First-principles data

cyclo[C(CH₃)CH₂CH₂CH₂CH]_ads → cyclo[C(CH₃)CH₂CH₂CHCH]_ads + H_ads at the Al/Sc-terminated Al₃Sc(111) surface; harmonic transition-state theory on optB88-vdW//rev-vdW-DF2 (remark: the same calculation in rev-vdW-DF2 missed its lab check on barriers); log10 k_fwd (s⁻¹) at 200 °C 5.8; log10 k_fwd (s⁻¹) at 300 °C 6.9; log10 k_fwd (s⁻¹) at 400 °C 7.7; 300 °C reverse rate constant per site at unit coverages, log10(k/s⁻¹) 5.7; log10 of the probability of reaction per surface impingement from the gas at 300 °C -3.7
reaction Al(iPr-amd)I2* → AlI2* + iPr-amd* on Al-terminated θ-CuAl2(001), iPr-amd: N,N'-diisopropylacetamidinate; harmonic transition-state theory on RPBE//rev-vdW-DF2 (remark: the saddle has no imaginary mode on a rigid slab; the surface itself rearranges; further bonds break past the saddle; the reactant is unbound in this method, so this means little); log10 k_fwd (s⁻¹) at 200 °C 2.4; log10 k_fwd (s⁻¹) at 300 °C 4.4; log10 k_fwd (s⁻¹) at 400 °C 5.7
surface reaction C₂H₄_ads → CH₂CH_ads + H_ads on C54-type TiSi₂(131) terminated by both Si and Ti atoms (axis convention a < b < c); harmonic transition-state theory on rev-vdW-DF2 (remark: this method missed its lab check on barriers; the barrier may be too low, as DFT didn't follow the whole path); log10 k_fwd (s⁻¹) at 200 °C 5.6; log10 k_fwd (s⁻¹) at 300 °C 7.0; log10 k_fwd (s⁻¹) at 400 °C 8.0; 300 °C reverse rate constant per site at unit coverages, log10(k/s⁻¹) 5.3; log10 of the probability of reaction per surface impingement from the gas at 300 °C 0.0
Cl atom transfer from adsorbed CH₃Cl to the Al-terminated Al₃Ta(110) surface, leaving CH₃*; harmonic transition-state theory on rev-vdW-DF2 (remark: this method missed its lab check on barriers); log10 k_fwd (s⁻¹) at 200 °C 6.6; log10 k_fwd (s⁻¹) at 300 °C 7.7; log10 k_fwd (s⁻¹) at 400 °C 8.4; 300 °C reverse rate constant per site at unit coverages, log10(k/s⁻¹) -8.2; log10 of the probability of reaction per surface impingement from the gas at 300 °C -4.2
cyclo[CH(SiH)CHCHCHCH](a) → Cp(a) + SiH(a) step on a CoSi(100) slab with mixed Co–Si termination; harmonic transition-state theory on optB88-vdW//rev-vdW-DF2 (remark: the same calculation in rev-vdW-DF2 missed its lab check on barriers); log10 k_fwd (s⁻¹) at 200 °C 6.7; log10 k_fwd (s⁻¹) at 300 °C 8.0; log10 k_fwd (s⁻¹) at 400 °C 8.9; 300 °C reverse rate constant per site at unit coverages, log10(k/s⁻¹) 8.4
the reaction Co(tmeda)Cl2* + AlH2* → Co(tmeda)Cl* + AlH2Cl* on Al/Co-terminated CoAl(110), tmeda: tetramethylethylenediamine; harmonic transition-state theory on RPBE//rev-vdW-DF2 (remark: may include the slab's own magnetism; only an estimate, as no saddle converged; further bonds break past the saddle); log₁₀(k_1/s⁻¹), forward step, per site with θ = 1 for each adsorbed reactant, T = 200 °C 4.8; log₁₀(k_1/s⁻¹), forward step, per site with θ = 1 for each adsorbed reactant, T = 300 °C 6.2; log₁₀(k_1/s⁻¹), forward step, per site with θ = 1 for each adsorbed reactant, T = 400 °C 7.2; 300 °C reverse rate constant per site at unit coverages, log10(k/s⁻¹) -8.3
surface reaction CCHCH₂CHCCH₂CH₂CHO* + O* ⟶ CCHCH₂CHCCH₂CH₂CO* + OH* on the Ir(111) slab; harmonic transition-state theory on RPBE//rev-vdW-DF2; log₁₀(k_1/s⁻¹), forward step, per site with θ = 1 for each adsorbed reactant, T = 200 °C 7.9; log₁₀(k_1/s⁻¹), forward step, per site with θ = 1 for each adsorbed reactant, T = 300 °C 8.8; log₁₀(k_1/s⁻¹), forward step, per site with θ = 1 for each adsorbed reactant, T = 400 °C 9.5; 300 °C reverse rate constant per site at unit coverages, log10(k/s⁻¹) 2.0
dissociation of adsorbed CH₃C(O)CHC(CH₂)O into adsorbed CH₂C(O)CHC(CH₂)O and H on Ru(0001); harmonic transition-state theory on RPBE//rev-vdW-DF2; log10 k_fwd (s⁻¹) at 200 °C 10.9; log10 k_fwd (s⁻¹) at 300 °C 11.2; log10 k_fwd (s⁻¹) at 400 °C 11.4; 300 °C reverse rate constant per site at unit coverages, log10(k/s⁻¹) 6.9
reaction H2* → 2 H* on Al/Ni-terminated NiAl(110) precovered with 7.5 Cl per nm², slab area 0.94 × 10⁻¹⁴ cm² per cell; harmonic transition-state theory on rev-vdW-DF2 (remark: this method missed its lab check on clean surfaces' barriers); log10 k_fwd (s⁻¹) at 200 °C 12.9; log10 k_fwd (s⁻¹) at 300 °C 12.9; log10 k_fwd (s⁻¹) at 400 °C 13.0; 300 °C reverse rate constant per site at unit coverages, log10(k/s⁻¹) 7.6; log10(reaction probability per collision from the gas) at 300 °C, site blocking by the layer ignored -0.8
dissociation of adsorbed CH₃N(CH₃)CHO into adsorbed CH₃N(CH)CH₃ and O on Cu(111); harmonic transition-state theory on optB88-vdW//rev-vdW-DF2 (remark: the same calculation in rev-vdW-DF2 missed its lab check on barriers); log10 k_fwd (s⁻¹) at 200 °C -6.0; log10 k_fwd (s⁻¹) at 300 °C -2.8; log10 k_fwd (s⁻¹) at 400 °C -0.6; 300 °C reverse rate constant per site at unit coverages, log10(k/s⁻¹) 9.3; log10 of the probability of reaction per surface impingement from the gas at 300 °C -13.4
H atom transfer from adsorbed CH₄ to the Al-terminated RuAl(100) surface, leaving CH₃*; harmonic transition-state theory on RPBE//rev-vdW-DF2; log10 k_fwd (s⁻¹) at 200 °C -6.6; log10 k_fwd (s⁻¹) at 300 °C -3.7; log10 k_fwd (s⁻¹) at 400 °C -1.6; 300 °C reverse rate constant per site at unit coverages, log10(k/s⁻¹) -1.3; log10 of the probability of reaction per surface impingement from the gas at 300 °C -16.5
surface reaction pentane-2,4-dionate(a) → CH₃C(O)CHC(CH₂)O(a) + H(a) over Ni/Si-terminated NiSi(111), acac: acetylacetonate; harmonic transition-state theory on optB88-vdW//rev-vdW-DF2 (remark: the same calculation in rev-vdW-DF2 missed its lab check on barriers); log10 k_fwd (s⁻¹) at 200 °C 5.7; log10 k_fwd (s⁻¹) at 300 °C 6.9; log10 k_fwd (s⁻¹) at 400 °C 7.7; 300 °C reverse rate constant per site at unit coverages, log10(k/s⁻¹) 4.6
the reaction CH3CO* + O* → CH2CO* + OH* on Ni(111); harmonic transition-state theory on r2SCAN+rVV10//rev-vdW-DF2 (remark: the same calculation in rev-vdW-DF2 missed its lab check on barriers; the barrier may be too low, as DFT didn't follow the whole path); log₁₀(k_1/s⁻¹), forward step, per site with θ = 1 for each adsorbed reactant, T = 200 °C 3.0; log₁₀(k_1/s⁻¹), forward step, per site with θ = 1 for each adsorbed reactant, T = 300 °C 4.6; log₁₀(k_1/s⁻¹), forward step, per site with θ = 1 for each adsorbed reactant, T = 400 °C 5.8; 300 °C reverse rate constant per site at unit coverages, log10(k/s⁻¹) 5.5
the reaction CH2NC* + O* → CHNC* + OH* on Mo(111); harmonic transition-state theory on r2SCAN+rVV10//rev-vdW-DF2 (remark: the same calculation in rev-vdW-DF2 missed its lab check on barriers); log₁₀(k_1/s⁻¹), forward step, per site with θ = 1 for each adsorbed reactant, T = 200 °C 2.4; log₁₀(k_1/s⁻¹), forward step, per site with θ = 1 for each adsorbed reactant, T = 300 °C 4.2; log₁₀(k_1/s⁻¹), forward step, per site with θ = 1 for each adsorbed reactant, T = 400 °C 5.5; 300 °C reverse rate constant per site at unit coverages, log10(k/s⁻¹) 6.1
H atom transfer from adsorbed CH₃N(CH₃)CH₂CHNCH₃ to the Si-terminated CoSi₂(111) surface, leaving CH₃N(CH₃)CH₂CNCH₃*; harmonic transition-state theory on optB88-vdW//rev-vdW-DF2 (remark: the same calculation in rev-vdW-DF2 missed its lab check on barriers); log10 k_fwd (s⁻¹) at 200 °C 9.4; log10 k_fwd (s⁻¹) at 300 °C 10.1; log10 k_fwd (s⁻¹) at 400 °C 10.6; 300 °C reverse rate constant per site at unit coverages, log10(k/s⁻¹) 7.3; log10 of the probability of reaction per surface impingement from the gas at 300 °C 0.0
the reaction MoO2(NH3)Br* → MoO2(NH2)Br* + H* on Mo/N-terminated β-Mo2N(001); harmonic transition-state theory on r2SCAN+rVV10//rev-vdW-DF2 (remark: the same calculation in rev-vdW-DF2 missed its lab check on barriers); log10 k_fwd (s⁻¹) at 200 °C 7.9; log10 k_fwd (s⁻¹) at 300 °C 8.7; log10 k_fwd (s⁻¹) at 400 °C 9.2; 300 °C reverse rate constant per site at unit coverages, log10(k/s⁻¹) -2.0